CHGNet 0.3.0 (machine-learned potential) predicts that a (100)-oriented rutile CoF₂ surface (t_film = 4.6 Å) has a surface energy of 0.40 J/m^2.

PET-OMat-S (machine-learned potential) predicts that a (100)-oriented Co1 Ge1 Pt1 Si1 surface [P2₁, monoclinic] (t_film = 9.5 Å) has a surface energy of 0.65 J/m^2.

SevenNet-0 (machine-learned potential) predicts that the (100) surface of PtNiSi [I-4m2] (5.8 Å film) has a surface energy of 1.44 J/m^2.

DFT (PBEsol) predicts that a (001)-oriented Ni1 Pd3 surface [C2/c, monoclinic] (t_film = 8.8 Å) has a surface energy of 1.74 J/m^2.

DFT (PBEsol) gives a (11-20)-oriented C2 Hf1 Si1 surface [P6₃mc, hexagonal] (t_film = 6.6 Å) (remark: doubtful: it includes the strain energy of another functional's geometry) a surface energy of 1.51 J/m^2.

AM05 gives a (10-10)-oriented NiAs-type MgTe surface [P6₃/mmc, hexagonal] (t_film = 18.3 Å) a surface energy of 0.52 J/m^2.

PBE+U gives the (110) surface of Cu4OS [P-43m] (9.6 Å film) (remark: doubtful: it includes the strain energy of another functional's geometry) a surface energy of 0.53 J/m^2.

DFT (PBEsol) gives a (11-20)-oriented WC-type NbN surface [P-6m2, hexagonal] (t_film = 10.3 Å) a surface energy of 3.24 J/m^2.

DFT (PBE) gives a (010)-oriented Ni2 Pd3 Pt1 Si3 surface [Amm2, orthorhombic] (t_film = 10.6 Å) (remark: doubtful: it includes the strain energy of another functional's geometry) a surface energy of 1.95 J/m^2.

r2SCAN meta-GGA gives a (11-20)-oriented Mo1 Ru1 surface [P-6m2, hexagonal] (t_film = 6.8 Å) a surface energy of 2.81 J/m^2.

DFT-LDA predicts that the (110) surface of rock-salt TaC [Fm-3m] (4.8 Å film) (remark: doubtful: it includes the strain energy of another functional's geometry) has a surface energy of 3.94 J/m^2. Experiment gives TaC (phase not stated) a mean surface energy of 1.29 J/m² (1373 K).

WC predicts that a (010)-oriented Ni1 Si1 surface [Pmmn, orthorhombic] (t_film = 16.3 Å) (remark: doubtful: it includes the strain energy of another functional's geometry) has a surface energy of 1.86 J/m^2.

optB88-vdW predicts that a (101)-oriented Bi2 O2 Se1 surface [I4/mmm, tetragonal] (t_film = 11.1 Å) (remark: doubtful: it includes the strain energy of another functional's geometry) has a surface energy of 0.68 J/m^2.

r2SCAN meta-GGA gives the (001) surface of GeSiO4 [P2/c] (7.0 Å film) (remark: doubtful: it includes the strain energy of another functional's geometry) a surface energy of 1.68 J/m^2.

DFT (PBE) gives the (10-10) surface of 1T-NiTe2 [P-3m1] (13.3 Å film) a surface energy of 0.42 J/m^2.

MACE-MPA-0 (machine-learned potential) predicts that the (11-20) surface of GaAlNP [P3m1] (5.3 Å film) has a surface energy of 0.68 J/m^2.